Simulation summary

1. H4FeMnO4 (P2/m, #10), nanosheet, 2L: PW91 (remark: not the ground state) EA 1.08 eV
2. WMoS4 (C2/m, #12), nanosheet, 2L: PBE EA 4.00 eV
3. YSc5N6 (Cmmm, #65), (010) facet, 6.8-Å-thick slab: PBEsol EA 3.65 eV
4. CaCl2 (calcium chloride) (Fm-3m, #225), (111) facet, 7.6-Å-thick slab: r²SCAN EA 1.77 eV
5. 2H ε-gallium selenide, nanosheet, 3L: HSE06@PBE EA 3.74 eV; vs expt.: GaSe (phase not stated): electron affinity 3.35 eV
6. BN (P-6m2), sheet, 3 layers: r²SCAN EA 0.97 eV; vs expt.: BN (cubic, F-43m): electron affinity -0.3 eV
7. In6PN5 (P31m), (10-10) surface, 16.4 Å film: r²SCAN EA 4.61 eV
8. beta-NaFeO2-type zinc germanium nitride, (100) facet, 8.2-Å-thick slab: HSE06@PBE EA 4.20 eV
9. Sn2SeS3, nanosheet: PBE0@PBE EA 4.75 eV
10. InGaSSe (R3m, #160), nanosheet, 4L: PBE0@PBE (remark: doubtful) EA 4.17 eV
11. PbSnSSe (R3m, #160), (11-20) facet, 4.2-Å-thick slab: vdW-DF-cx EA 3.28 eV
12. WMoS2Se2 (Cm, #8), nanosheet, thickness 1 layer: r2SCAN+D3(BJ) EA 4.04 eV
13. MoSSe (P-3m1, #164), nanosheet, 3L: LDA (remark: doubtful) EA 4.89 eV
14. Sn2Ge3SeTe4 (Cm, #8), (010) facet, 4.2-Å-thick slab: PBEsol (remark: doubtful: the k-mesh, or the interpolation on it, may be too coarse) EA 3.96 eV
15. SnGe (P63mc), (10-10) surface, 3.7 Å film, hydrogen-capped: LDA EA 3.66 eV
16. wurtzite zinc sulphide (P6_3mc, #186), (11-20) facet, 3.8-Å-thick slab: PBE EA 3.23 eV; vs expt.: ZnS (cubic, F-43m): electron affinity 3.9 eV (298 K)
17. α-quartz germania, (0001) facet, 9.6-Å-thick slab: r²SCAN EA 4.62 eV
18. Al4GeO8 (C2/m, #12), (001) facet, 7.6-Å-thick slab: r²SCAN EA 4.33 eV
19. Ga2AlP2Sb, (11-20) surface slab, film thickness ~8 Å, plane indexed on the ordered lattice, As replacing the outermost Sb atoms: PBEsol EA 4.26 eV
20. BVS4 (I-4), (100) surface, 10.1 Å film: PBEsol EA 5.14 eV
21. wurtzite tin carbide, (11-20) facet, H-capped slab of thickness 5.3 Å: PBEsol EA 1.98 eV
22. t-hafnia, (100) facet, 9.0-Å-thick slab: PBE EA 1.95 eV; vs expt.: HfO2 (phase not stated): electron affinity 2.7 eV
23. InGaSe2 (R3m), sheet, 3 layers: PBE+D3 (remark: doubtful) EA 4.91 eV
24. TiSnO4 (Cmmm, #65), (100) facet, 10.0-Å-thick slab: rev-vdW-DF2 EA 6.78 eV